DFT results

formula  case  functional  remark  stable charge state at the a-In3GaZn2O8 VBM [e]  stable defect charge for the Fermi level at the bottom of the conduction band of amorphous In3GaZn2O8 [e]
V_O defect in the interface region of a-HfO2 on a-In3GaZn2O8  0.5 Å into the amorphous In3GaZn2O8 from interface 1, at a site bonded to 1 Ga + 1 Hf + 1 Zn  r²SCAN  one site in one model; shallow levels aren't counted; a lower structure may be missing  2  0.00